DFT results

compound; space group; system; functional; remark; result
solution-phase reaction CH₃C(O)OOH + GeHF(GeH₃)₂ → CH₃COOH + GeHF(GeH₃)(OGeH₃) (solvent: water); -; un-ionized molecules at 1 M in pure water, without explicit solvation; PBE0-D3(BJ)/SMD//B3LYP-D4; checked against only a few measurements; Gibbs free energy change for the reaction at 25 °C -352.0 kJ mol⁻¹
Cl on O's site in amorphous In-Ga-Zn oxide (In:Ga:Zn = 1:3:2); -; Fermi level at the conduction band minimum, against ½Cl2 and ½O2; HSE06 (relaxed in HSE06); "a learned potential made the glass; not checked against measurements; some of its traps are shallow in r2SCAN, and may ionise in a larger cell"; standard deviation of the site-dependent formation energy for the charge state q = -1 0.52 eV
Si0.5Ge0.5(100)-(2×1), with one F on each dimer atom; -; "etch step (*Ge)2SiF2 + H(g) → (*Ge)SiHF2 + *Ge• (H• breaking the Si-Ge back bond, from the Si side; once the site has reacted with 1 F2), at a site where one Si atom starts bonded to F at 1.58, F at 1.59, Ge at 2.37, Ge at 2.37 Å, 1.22 nm² cell"; HSE06-D3(BJ)//r2SCAN+rVV10; "not checked against measurements; its electronic state is in doubt; one random arrangement of the alloy"; "reaction energy from the separated reactants to the product -1.37 eV; reaction energy from the separated reactants to the product, at the best site found -1.44 eV"
reaction Ru(CH3)Cp(CO)2* + H* → RuCp(CO)2* + CH4* on Ru(0001); -; -; harmonic transition-state theory on optB88-vdW//rev-vdW-DF2; "the same calculation in rev-vdW-DF2 missed its lab check on barriers; the path may rise further; only an estimate, as no saddle converged"; "log10(kf/s⁻¹) at 200 °C, per site at unit coverages 0.7; log10(kf/s⁻¹) at 300 °C, per site at unit coverages 2.9; log10(kf/s⁻¹) at 400 °C, per site at unit coverages 4.5; log10(k_rev/s⁻¹) at 300 °C, per site at unit coverages -6.8"
amorphous HfO₂ surface with OH at an areal density of 6.7 nm⁻²; -; "surface Hf atom (bonded to 6 O, and to S of the adsorbate; 3.3 Å below the adsorbate-free surface's top heavy atom) beside intact adsorbed MeSH, adsorbate coverage of 0.84 per nm²"; r2SCAN ΔSCF on r2SCAN+rVV10 geometries; "its lab check passed, but had no case like this; one small patch, and a learned potential made the glass; less sure for a transition metal in a compound"; "binding energy offset of the hafnium 4f7/2 photoemission peak from the substrate's own peak 0.21 eV; initial-state term of ΔEB(Hf 4f7/2) relative to the substrate line 0.16 eV; Hf 4f7/2 XPS shift due to final-state effects, measured from the substrate's own peak 0.05 eV"
polar Pca2₁ HfO₂ containing Sr on 3.12% of cation sites together with compensating O-site vacancies on 1.56% of O sites; -; (111) film, biaxial strain ε = +2%, one Hf₃₁SrO₆₃ quasirandom cell, lowest-lying unconstrained +P to −P path found, 32 f.u.; HSE06 on r2SCAN+rVV10 geometries; -; theoretical Eg (at the transition state) 5.62 eV
otherwise bare Si(001)-(2×1); -; "reaction SbH* → Sb* + H* (decomposition of an adsorbed fragment; the group's H moves to a surface Si atom that is two bonds from its site) bridging the two atoms of one dimer (Si and Si), surface supercell of 2.36 nm²"; HSE06-D3(BJ)//r2SCAN+rVV10; not checked against measurements; reaction energy -0.35 eV
rutile phase of TiO₂; -; (101) film at 0% biaxial strain, space group P42/mnm, the ideal rutile cell's axes, single domain at 0 K and fixed strain; DFT (LDA); "the same calculation in r2SCAN+rVV10 missed its lab check; undoped rutile TiO2 comes out much too soft"; "large-signal out-of-plane permittivity over ±1 MV/cm 238; P(1 MV/cm) − P(0) along the film normal 20.98 μC cm⁻²; energy stored per unit volume at a through-thickness field of 1 MV/cm 9.41 J/cm³"
the reaction MoOCl4* → MoOCl3* + Cl* on Mo(110) precovered with 5.3 NH per nm²; -; 1.12 nm² cell; rev-vdW-DF2; "this method missed its lab check on clean surfaces' barriers; the layer rearranges into a higher form than its reference, and a lower one may exist; no saddle, as the path falls straight to the products; the top lies below the separated reactants or products"; E_max(proposed path) − E(gas-phase reactant) -5.74 eV
α-quartz SiO2; P3221; Sn on Si's site next to interstitial H, charge 0, spin 1/2, about C1 symmetry, nucleus: O with 1 Si at 1.59 Å and 1 Sn at 1.94 Å, 1.94 Å from the atom with the most spin; hybrid DFT (HSE06); -; "¹⁷O HFC principal value Aii (lowest in magnitude) -76.6 MHz; intermediate-magnitude principal value of the ¹⁷O hyperfine tensor -76.8 MHz; principal component of A(¹⁷O) with the largest absolute value -132 MHz; core-polarisation term of the isotropic ¹⁷O HFCC 13.5 MHz"
β-Si₃N₄(0001) with 6.0 OH per nm² and 6.0 NH per nm², after exchanging 0.7 OH per nm² for F; -; cell area 1.50 nm²; r2SCAN+rVV10; the starting surface has a lower form; shift of the vacuum level from the unmodified surface, relative to the potential deep in the slab -0.04 eV
Ta₄N₃; I4/mmm; Cu replacing Ta, ordered phase, most stable inequivalent site, chemical-potential limits set by the elemental phases or by vacancies forming spontaneously, no other compounds considered; RPBE on r2SCAN geometries; not checked against measurements; "dissolution energy of Cu from bulk Cu (Ta-rich) 1.19 eV; dissolution energy of Cu from bulk Cu (N-rich) 1.11 eV"
amorphous-phase Ga₂O₃; -; one He atom, at one cell's limiting aperture, a ring window of 4 Ga and 4 O atoms, centered 1.59 Å from the closest atom of the undeformed glass, nearest contact He–O 2.06 Å; rev-vdW-DF2 on r2SCAN+rVV10 geometries; "not checked against measurements; a learned potential made the glass"; "energy barrier for permeation from the gas phase to the highest saddle point on the most favourable path through the glass 1.39 eV; migration energy Em (deepest site to the peak of the lowest-barrier path across the glass) 1.26 eV"
clean W(110); -; "(cyclopentadienyl)tris(dimethylamido)hafnium adsorbed on a full inhibitor layer of ethanethiol (bound by EtSH → C2H5S* + ½ H2; 6.1 per nm²), supercell area of 1.48 nm²"; r2SCAN+rVV10; not checked against measurements; energy of molecular adsorption, with negative values meaning bound -0.51 eV
fifth intermediate in the aqueous cleavage of the Si-N bond of SiF3-NHSiH3 (a cluster model of silicon nitride) by water (helped by H2SO4); -; "3 further explicit waters, etchant at 1 mol/L, its parts already together, associative path; at this point: adduct"; ωB97M-V/SMD//B3LYP-D4; -; "Si-N Wiberg bond order (bond to the leaving group) 0.46; IAO-derived charge of the silicon center 2.00 e; partial charge on the leaving nitrogen from intrinsic atomic orbital analysis -0.95 e; Si–O Wiberg index for the newly created bond 0.72"
O interstitial in amorphous In-Zn-O (In:Zn = 2:1); -; at a site where it rests at charge 0 as a peroxide ion, with O bonded to In at 2.22 Å, In at 2.25 Å, and O bonded to In at 2.22 Å, In at 2.31 Å, Zn at 2.40 Å, Fermi level at the conduction band minimum, against ½O2; DD-PBE0; "a learned potential made the glass; not checked against measurements, and a related check on crystals missed; one site in one model"; "energy of formation for charge state 0 0.73 eV; energy of formation for charge state -2 -0.99 eV"
ZnInGaO4; R3m; Au on In's site, ordered model, charge +2; hybrid DFT (HSE06); its small supercell probably lowers the symmetry; "on-site spring constant k_min of gold in the most compliant direction 40.0 eV/Å²; middle eigenvalue of the on-site force-constant matrix of Au 50.0 eV/Å²; on-site force constant of Au along the stiffest direction 50.1 eV/Å²"
the gas-phase dissociative ionization e⁻ + Et2O → CH3CHOCH2CH3 + H⁺ + 2 e⁻; -; parent molecule: diethyl ether; PBE0-D3(BJ)//ωB97X-D3(BJ); -; thermodynamic threshold energy at 0 K 17.46 eV
pristine (100) surface of TiN; -; "H2O adsorbed on a full inhibitor layer of 3-hexyne (bound by hexyne → C6H9* + ½ H2; 2.8 per nm²), supercell area of 1.78 nm²"; transition-state theory on rev-vdW-DF2//r2SCAN+rVV10; r2SCAN+rVV10 missed its lab check on layers' densities and losses; "Arrhenius Ea for molecular desorption at 250 °C 0.89 eV; log10 of the rate constant for non-dissociative desorption in s⁻¹ at 150 °C 6.0; log10 of the rate constant for non-dissociative desorption in s⁻¹ at 250 °C 8.0; log10 of the rate constant for non-dissociative desorption in s⁻¹ at 350 °C 9.4; log10 of the rate constant for non-dissociative desorption in s⁻¹ at 450 °C 10.4"
reaction SiH2Cl2* → SiH2Cl* + Cl* on Co/Si-terminated CoSi(100) precovered with 8.5 Cl per nm²; -; A = 1.17 nm²; harmonic transition-state theory on optB88-vdW//rev-vdW-DF2; "the same calculation in rev-vdW-DF2 missed its lab check on clean surfaces' barriers; the layer rearranges into a higher form than its reference, and a lower one may exist"; log10 of the probability of reaction per impinging gas molecule at 300 °C, provided the layer does not block it -31.0
silylation channel of the gas-phase ZrCl₄ + SiHCl₃ reaction leading to Zr(SiCl₃)Cl₃ + HCl; -; -; transition-state theory with Eckart tunneling on r2SCAN-D4//ωB97X-D3(BJ); not checked against measurements; "decadic logarithm of the reaction rate constant in cm³ per molecule per second at 100 °C in the high-pressure limit -40.2; decadic logarithm of the reaction rate constant in cm³ per molecule per second at 200 °C in the high-pressure limit -34.8; decadic logarithm of the reaction rate constant in cm³ per molecule per second at 300 °C in the high-pressure limit -31.2; decadic logarithm of the reaction rate constant in cm³ per molecule per second at 400 °C in the high-pressure limit -28.6"
added nitrogen atom in amorphous W₂N; -; in one simulation cell, at the highest saddle point of the most favorable long-range diffusion path, 1.91, 1.92 and 2.00 Å from neighboring W atoms; DFT (r2SCAN); a learned potential made the glass; "Bader effective charge of N -1.38 e; approximate volume change per added N atom 9.3 Å3; max. host atom displacement (N moves most) 1.29 Å"
bridged organosilica glass (SiCOH) with 25% CH₂ and 75% O bridges (simulated as Si₃₂C₁₆O₄₈H₃₂); -; reaction Si-O + HCl → Si-Cl + H-O of one molecule with one Si-O bond, mean of representative bonds, n = 3; r2SCAN on r2SCAN+rVV10 geometries; "the same calculation in r2SCAN+rVV10 missed its lab check on reaction energies; the glass is a bond-switching model; at some sites the attacked bond doesn't fully break"; energy change on reaction, starting from the free gas and the gas-free glass (negative when favoured) 1.36 eV
AlH3(NMe3) adsorbed on bare Cu(111); -; molecular adsorption, coverage 1.14 nm⁻²; r2SCAN+rVV10; at best metastable, as a reacted form is lower in r2SCAN+rVV10; "shortest bond from adsorbate Al to surface Cu 2.46 Å; shortest bond from adsorbate H to surface Cu 1.60 Å; largest adsorption-induced change in Al-H bond length 0.177 Å; largest adsorption-induced change in Al-N bond length 0.025 Å"
clean Rh(111); -; "Cl atom (in Cl4Nb; bonded to Nb) of reacted NbCl5 (split into Cl4Nb (on Rh) and Cl (on Rh)), adsorbate coverage of 1.01 per nm²"; RPBE ΔSCF on r2SCAN+rVV10 geometries; "not checked against measurements; other products may be lower"; Cl 2p3/2 XPS chemical shift (work function of the adsorbate-free surface added) from the average of the chemically distinct Cl atoms bonded to Nb in gas-phase NbCl₅ -2.70 eV
otherwise clean Si(001)-2×1, with one Sn atom in the nearest like top site that isn't bonded to the site; -; reaction H* + H* → H2(g) (recombinative desorption) at neighbouring atoms of two dimers in one row (Si-H and Si-H), 2.36 nm² cell; HSE06-D3(BJ)//r2SCAN+rVV10; "not checked against measurements; a bare dimer is flat rather than buckled in some state"; "reaction energy to the separated products 1.81 eV; reaction energy to the adsorbed products, before desorption 2.09 eV"
the gas-phase dissociation NCl⁺ → N⁺ + Cl; -; -; ωB97M-V//ωB97X-D3(BJ); not checked against measurements; D(0 K) 6.55 eV
cleavage of hydrogen from surface-bound AlH(CH₃)Br, with Al(CH₃)Br and H both staying adsorbed, on Al₃Ti(110) terminated by aluminum; -; -; harmonic transition-state theory on optB88-vdW//rev-vdW-DF2; the same calculation in rev-vdW-DF2 missed its lab check on barriers; "log10(kf/s⁻¹) at 200 °C 11.2; log10(kf/s⁻¹) at 300 °C 11.6; log10(kf/s⁻¹) at 400 °C 11.8; log10(k_rev/s⁻¹) at 300 °C, per site at unit coverages 11.7; log10 of the reactive sticking probability at 300 °C 0.0"
VC; Fm3̄m; migration of the H interstitial, highest saddle point along the three-dimensional migration path, H adjacent to 2 C and 2 V; DFT (r2SCAN); run without spin, though r2SCAN would give the crystal moments; "net Bader charge of hydrogen 0.04 e; QTAIM atomic basin volume of H 1.9 Å3"
gaseous ZrHF3; -; name: trifluorohydridozirconium; binary-encounter-Bethe (BEB) theory on Hartree-Fock orbitals with an ωB97M-V threshold; "not checked against measurements; Hartree-Fock's electronic state may differ from DFT's"; "σ_ion (total, electron impact, 100 eV) 6.55 Å²; σ_ion (total, electron impact, 200 eV) 5.96 Å²; σ_ion (total, electron impact, 500 eV) 3.92 Å²; σ_ion (total, electron impact, 1000 eV) 2.49 Å²"
gas-phase reaction BMe2(OiPr) → BHMe2 + Me2CO; -; -; PBE0-D3(BJ); -; "size of the imaginary frequency along the reaction coordinate at the transition state 268 1/cm; C···H separation in the TS structure for the bond undergoing scission 2.028 Å; B···O separation in the TS structure for the bond undergoing scission 1.833 Å; length of the incipient B-H bond at the first-order saddle point 1.238 Å"
H interstitial in amorphous In-Ga-Zn-O (In:Ga:Zn = 3:1:1); -; q = -1, H attached to an O that binds Zn at 2.12 Å, Zn at 2.16 Å and In at 2.17 Å, with the second-nearest O 2.71 Å from H; DFT (r2SCAN); "a learned potential made the glass; this method's wavenumbers just missed their lab check"; "ν_O-H (harmonic) 3572 1/cm; O-H bond length 0.973 Å; q_Bader(H) 0.54 e"